[DFT (r2SCAN)] Lu4N2O3 (C2/m): average volume per atom = 14 Å³ per atom
[DFT-PBEsol] Zn₂Ga₃ScO₈ (zinc gallium scandium oxide) (R3̄m): calculated smallest direct gap = 2.625 eV
[r²SCAN+D3(BJ)-ATM] ordered Ca₀.₅Sr₀.₅Au₂ (C2/m): average volume per atom = 24 Å³ per atom
[r²SCAN+rVV10] Nb10MnRe (I4/mmm): D(E) averaged from about 0.4 eV below to about 0.4 eV above EF = 0.911 states/eV per atom